| compound | space group | case | theory | remark | result |
|---|---|---|---|---|---|
| MgZn4STe4 | I-4m2 | - | DFT-PBEsol | without LO-TO splitting | highest phonon wavenumber at q = 0 (without LO–TO splitting) 308 cm-1 |
| InHSe | P-1 | - | r2SCAN+D3(BJ) | - | bulk modulus B 13 GPa |
| Hf2FeIr2NiAl2 | P-4m2 | - | PBEsol+DMFT | - | largest local d moment surviving at long times in the paramagnet 0.462 Bohr magnetons; largest instantaneous d-shell magnetic moment 1.700 Bohr magnetons; effective mass enhancement 1.433 |
| Co3Ni2Cu | C2/m | - | PBEsol+DMFT | - | largest local d moment surviving at long times in the paramagnet 0.956 Bohr magnetons; largest instantaneous d-shell magnetic moment 1.655 Bohr magnetons; effective mass enhancement 2.421 |
| Fe6In2SnPb3 | Imm2 | pressurized to 9 GPa | DFT-PBEsol | not the ground state | density of states N(E) averaged over approximately EF ± 0.4 eV 0.699 states/eV per atom; spin polarisation in the vicinity of the Fermi level -43.04 %; maximum local spin moment 1.784 Bohr magnetons |
| InGa2 | I4/mmm | - | DFT (LDA) | - | heat of formation 0.06 eV per atom |
| HgZn4Te5 | R3m | [0001] axis strained by +2%, remaining dimensions unchanged | DFT-PBEsol | doubtful: the gap is so narrow that the bands may be inverted | conduction-band effective mass 0.04 m0 |
| TiSnPt10P2 | I4/mmm | - | N12-SX | - | calculated band-gap energy 0.00 eV |
| CeCoSb2 | P4/nmm | -0.8% biaxial strain in the (110) plane | PET-OMat-S (machine-learned potential) | - | mean atomic volume 22.5 Å³ per atom |
| SrCF | C2/m | - | hybrid DFT (HSE06) | - | heat of formation -2.06 eV per atom |
| BaCa3Se4 | Imma | - | DFT (r2SCAN) | - | heat of formation -2.27 eV per atom |
| Hf3Fe4Al | R-3m | - | DFT (r2SCAN) | - | density ρ 11.45 g/cm3; ⟨dNN⟩ 2.592 angstrom; lattice parameter a 4.314 angstrom; lattice parameter c 21.21 angstrom; d_avg (Fe site to first-shell neighbours) 2.758 angstrom |
| SiC2N4 | Pn-3m | +2.4% biaxial strain in the (111) plane | DFT (r2SCAN) | - | onset energy of strong light absorption (abs. coeff. 10/μm) 4.896 eV; 589 nm reflectivity 6.885 %; optical constant n at 589 nm 1.712; extinction coefficient at 589 nm 0.000; optical constant n at 193 nm 1.709; extinction coefficient at 193 nm 1.230 |
| TaNb4CrC3 | Cm | - | DFT-PBEsol | - | mean atomic volume 13.1 Å³ per atom |
| BaAs3 | C2/m | +1% [001] uniaxial strain | PET-OMAD-S (machine-learned potential) | - | strain-induced change in total energy 0.396 meV per atom; uniaxial stress (tension positive) 0.471 GPa |
| Ru3CoNi4 | P4/mmm | - | DFT-PBEsol | - | density ρ 10.70 g/cm3; ⟨dNN⟩ 2.511 angstrom; lattice parameter a 2.543 angstrom; lattice parameter c 14.32 angstrom; mean distance d_avg of the 12 nearest atoms from the Ru site 2.558 angstrom |